Calculated properties

| compound | symmetry | functional | ratio of absorption cross-section to particle volume for a small sphere suspended in water at wavelengths of 400 to 700 nm [μm²/μm³] | ratio of absorption cross-section to particle volume for a small sphere suspended in water at wavelengths of 700 to 1350 nm [μm²/μm³] |
|---|---|---|---|---|
| Ti₂Pd₉Cu | P4/mmm, No. 123 | r2SCAN | 9.3 | 2.7 |
| Ta₄NbRh | Cmmm, No. 65 | r2SCAN | 10 | 3.2 |
| Y₄Pt₂O | P2₁/m, No. 11 | r2SCAN | 27 | 7.3 |
| La2Pd3PtGa2 | P3m1 | r2SCAN | 22 | 6.3 |
| Mg₂GaAs | Cm, No. 8 | r2SCAN | 10 | 3.5 |
| platinum dialuminide | Pnma, No. 62 | r2SCAN | 15 | 7.8 |
| Ca₂MgRh₄P₃ | P4̄m2, No. 115 | r2SCAN | 20 | 5.4 |
| Mg₂AgAu₅ | I4/mmm, No. 139 | r2SCAN | 26 | 1.4 |